First-principles data

B19 WIr (space group Pmma), (110) surface, 10.5 Å film
functional: vdW-DF-C09
electron work function: 4.21 eV

CeSnS4 (cerium tin sulfide) (space group No. 123)
functional: rSCAN
calculated VBM–CBM gap: 0.00 eV

Zr5NbC5 (zirconium niobium carbide) (space group No. 12), substitutional Mo on the Zr site (site 1 of 3), substitution level 1/15
functional: r2SCAN meta-GGA
lattice constant a: 10.34 Å
b lattice parameter: 4.666 Å
c lattice constant: 6.547 Å
doped-site bond distance d_avg, averaged over the 4 nearest neighbours: 2.252 Å
relative change in volume per atom: -1.591 %

HfZr2Ga2 (space group P4/mbm), Zn substituting for Ga, 1 in 12
functional: GGA-PBEsol
DOS within ~0.4 eV of EF: 1.063 states/eV per atom

intermetallic ZrVMn4 (space group No. 216), neutral Zr vacancy, 24-atom cell, μi = μi(pure element)
functional: GGA-PBEsol
defect formation energy: 3.61 eV

TaWS3Se (space group No. 6)
functional: rVV10
lowest zone-center optical phonon frequency (negative if imaginary): 105.3 cm^-1

ZnP2 (zinc phosphide) (space group No. 33), (100)-oriented surface, thickness t = 9.2 Å
functional: HSE06 hybrid DFT
surface energy per unit area: 0.53 J/m²

RbTlS (rubidium thallium sulfide) (space group No. 156), (11-20)-oriented surface, thickness t = 10.7 Å
functional: r²SCAN+D3(BJ)-ATM
calculated VBM–CBM gap: 1.95 eV